Calculated properties

Formula  System  Method  Remark  Infrared intensity I<sub>⊥</sub> (per cell, field perpendicular to the surface plane) [km/mol]
hydroxylated α-cristobalite SiO<sub>2</sub>(101) (single silanols, 4.9 OH/nm²)  band of the bend of CH bonded to two C and Hf (mixed with the Si-O stretch of OH bonded to Si; the 4th highest in wavenumber of 5 such; 5 modes per cell) at the reacting site after the step O-Hf(C5H5)2Cl* + H2O → O-Hf(C5H5)2(OH)* + HCl (earlier: HfCp2Cl2 binds at O-H and loses Cl as HCl), computational cell 1.6 nm² in area  PBEsol  not checked against measurements; another conformer than in r2SCAN+rVV10; the product may have lower forms  36